Within r2SCAN, a (010)-oriented Mn2TiS4 surface (C2/m) (8.2 Å slab) is found to have a magnetization M of 1.4 μB/atom.
Within PET-OMAD-S (machine-learned potential), In4B4P2Sb5As (Fmm2) is found to have a GH of 30.85 GPa, an E_Hill of 81.04 GPa, a maximum zone-centre phonon frequency ω_max of the modelled cell of 540.2 cm⁻¹, a mixing energy relative to In2B2PSb3 and In2B2PAs3 in the P-4m2 structure of -0.357 meV per atom, a VRH Poisson's ratio of 0.313 and a calculated Vickers hardness (empirical relation) of 4.659 GPa.
ScAu5 (P-62m) was studied in PET-OMAD-S (machine-learned potential), where its bulk modulus B equals 146 GPa.
Sb substituting for Si in ZrSiO4 (I41/amd) (1 in 6) was studied in HSE06 (remark: doubtful: the cell isn't fully relaxed), where its substitution energy E_sub equals 8.7 eV.
Within MACE-MPA-0 (machine-learned potential), CaY3Bi4 (P2/c) is found to have a lowest Γ-point phonon frequency excluding acoustic modes (imaginary reported as negative) of 38.01 cm⁻¹.
Within LDA, a (010)-oriented Au7Ag5 surface (C2/m) (4.3 Å slab) is found to have a DOS within ~0.2 eV of EF of 0.293 states/eV per atom.
a (110)-oriented full-Heusler HfNi2Sn surface (6.6 Å slab) was studied in r2SCAN, where its average nearest-neighbor distance equals 2.628 Å, its vertical distance between the film's topmost and bottommost nuclei equals 4.598 Å and its shortest interatomic distance d_min equals 2.575 Å.
Within PET-OMat-S (machine-learned potential), AuAg4 (I4/mmm) is found to have a GH of 21.81 GPa, an E_Hill of 60.79 GPa, an elastic modulus C11 of 129.7 GPa, an elastic modulus C12 of 66.13 GPa, an elastic modulus C13 of 88.59 GPa and an elastic modulus C33 of 111.9 GPa.
Pt5Pd2Zn (C2/m) was studied in TM, where its DOS within ~0.4 eV of EF equals 0.994 states/eV per atom.
Within r2SCAN, Rh4GaAl3 (P4/mmm) is found to have a DOS within ~0.4 eV of EF of 0.329 states/eV per atom.
A Se substitutional on As (Se_{As}) in BaAg4As2 (P4_2/mnm) (1 of 8 replaced) was studied in rev-vdW-DF2 (remark: doubtful: it includes the strain energy of another functional's geometry), where its substitution energy E_sub equals -0.7 eV.
Within PBEsol, the (10-11) surface of Y2N (R-3m) (8.9 Å film) is found to have a DOS within ~0.2 eV of EF of 1.084 states/eV per atom.
Within EV93, a (100)-oriented CsCuF3 surface (P4/mbm) (9.7 Å slab) is found to have a magnetization M of 0.1 μB/atom.
An atomically thin sheet of ZrSn2S6 (P-31m) (1 monolayer) was studied in LDA, where its ionization potential (IP) equals 7.0 eV.
Within r2SCAN+rVV10, a (010)-oriented AlBN2 surface (Pc) (11.3 Å slab) is found to have an ionization potential (IP) of 5.2 eV.
a (110)-oriented TiHfNbC3 surface (I4mm) (4.5 Å slab) was studied in PBEsol, where its work function Φ equals 3.4 eV.
Within r2SCAN, a (100)-oriented USbTe surface (P4/nmm) (10.6 Å slab) (remark: doubtful: it includes the strain energy of another functional's geometry) is found to have a γ_surf of 0.9 J m⁻².
Within r2SCAN+D3(BJ)-ATM, a (11-20)-oriented ordered ZnS0.75Te0.25 surface (R3m) (3.9 Å slab) is found to have a conduction band minimum below the vacuum level of 2.9 eV.
Within PBEsol, Al2BP2As (P3m1) is found to have a bulk modulus B of 94 GPa.
A neutral native Ga interstitial (Ga_{i}) in La3GaO (P4/mmm) (25 atoms per supercell, pure elements as reference) was studied in r2SCAN+SOC (remark: doubtful: it includes the strain energy of another functional's geometry), where its ΔEf equals 0.4 eV.
A neutral vacant O site (Va_{O}) (site 2 of 2) in Mg2VO3 (Immm) (48-atom host supercell) was studied in PBEsol, where its cell spin magnetic moment equals 0.000 μB and its largest local spin magnetic moment μ_spin equals 2.058 μB.
Within SCAN+rVV10, Sc6Ga2O (Fm-3m) is found to have a ΔHf of -1.1 eV atom⁻¹.
A Sb substitutional on Sn (Sb_{Sn}) (next to 2 Ge and 2 Sn) in ordered Sn0.375Si0.125Ge0.5 (Pmm2) (1 of 12 replaced) was studied in PET-OMat-S (machine-learned potential), where its substitution energy E_sub equals 0.2 eV.
a (100)-oriented PtSn2 surface (P2_1/c) (12.1 Å slab) was studied in r2SCAN-L, where its calculated band gap Eg equals 0.0 eV.
An atomically thin sheet of RhSbS3 (P2_1/m) (2 layers thick) was studied in r2SCAN+D3(BJ)+SOC, where its conduction band minimum below the vacuum level equals 4.8 eV.
A neutral vacant vanadium site (Va_{V}) in Sr3VN3 (Cmcm) (28 atoms per supercell, pure elements as reference) was studied in r2SCAN+rVV10, where its ΔEf equals 7.3 eV.
The (100) surface of InGaSSe (Pmn21) (7.7 Å film) was studied in SCAN, where its conduction band minimum below the vacuum level equals 4.6 eV.
Within HSE06, O substituting for N (next to 1 Al and 3 Ga) in Ga3AlN4 (Pmm2) (1 in 16) (remark: doubtful) is found to have a cell spin magnetic moment of 0.000 μB and a largest local spin magnetic moment μ_spin of 0.000 μB.
Within HSE06, YGaCO (C2/m) is found to have a calculated band gap Eg of 1.6 eV.
Within HISS, the (010) surface of Sc2Te3 (Immm) (11.5 Å film) is found to have an ionization potential (IP) of 5.8 eV.
Ti4TaRu5 (P4/mmm) was studied in r2SCAN, where its mean atomic volume equals 15 Å³ per atom.
NaSrRu2O6 (Pmc2_1) was studied in r2SCAN (remark: doubtful), where its spin polarisation near the Fermi level equals -37.59 %.